Formula; Case; Functional; Remark; Result
isolated slab with 5 metal-atom layers built from bulk ferroelectric Pca21 ZrO2 in the (111) orientation; polar along c, each face carrying 3 HCl per 46 Å² surface cell; r2SCAN+rVV10; "not checked against measurements; it may have no barrier to the lower form; only metastable"; "polar displacement in the middle of the film as a fraction of the bulk value, along the bulk displacement direction 74 %; magnitude of the in-plane cation off-centering relative to the anions at the slab center 0.212 Å; surface-normal component of the polar displacement at mid-thickness (cations vs. anions, toward the positive face) 0.069 Å"
a free-standing (100) film of 6 cation layers cut from polar orthorhombic (Pca21) Hf0.5Zr0.5O2; polar axis c, Hf and Zr in alternate planes, bare; r2SCAN+rVV10; not checked against measurements; "polar displacement in the middle of the film as a fraction of the bulk value, along the bulk displacement direction 83 %; magnitude of the in-plane cation off-centering relative to the anions at the slab center 0.240 Å; surface-normal component of the polar displacement at mid-thickness (cations vs. anions, toward the positive face) 0.006 Å"
isolated slab with 6 metal-atom layers built from bulk ferroelectric Pca21 HfO2 in the (010) orientation; bulk P ∥ c, clean slab; r2SCAN+rVV10; not checked against measurements; "polar displacement in the middle of the film as a fraction of the bulk value, along the bulk displacement direction 108 %; magnitude of the in-plane cation off-centering relative to the anions at the slab center 0.311 Å; magnitude of the out-of-plane cation off-centering relative to the anions at the slab center 0.000 Å"